Compound & Symmetry & Case & Method & Remark & Result \\
\hline
gallium monophosphide & - & interstitial H, charge -1, atom: P with 4 Ga at 2.35 to 2.68 Å, 4.4 Å from the defect & PBEsol ΔSCF on r²SCAN geometries & such values missed their lab check, which had only other elements & P 2p core-electron binding energy shift (ΔCEBE) relative to the pristine lattice -0.64 eV \\
indium monophosphide & - & Mg replacing In, charge -1, atom: P with 1 Mg at 2.51 Å and 3 In at 2.53 Å, 2.5 Å from the defect & HSE06 ΔSCF on r²SCAN geometries & such values missed their lab check, which had only other elements; one k-point can split like atoms by about 0.3 eV & P 2p core-electron binding energy shift (ΔCEBE) relative to the pristine lattice -0.61 eV \\
α-quartz SiO2 & P3221 & P on Si's site next to S on O's site, charge +1, atom: P with 3 O at 1.53 to 1.55 Å and 1 S at 2.00 Å, part of the defect & r²SCAN ΔSCF & such values missed their lab check, which had only other elements & ΔE_B(P 2p) relative to P_Si (q = +1) -0.85 eV; P 2p initial-state CLS vs. P_Si (q = +1) -0.40 eV; final-state screening term in ΔE_B(P 2p) relative to P_Si(q = +1) -0.45 eV \\
gallium mononitride & - & interstitial F neighboring P replacing N, charge +1, atom: P with 1 F at 1.68 Å and 3 Ga at 2.20 to 2.22 Å, part of the defect & HSE06 ΔSCF on r²SCAN geometries & such values missed their lab check, which had only other elements & ΔE_B(P 2p) relative to P_Ga (q = +2) -3.72 eV \\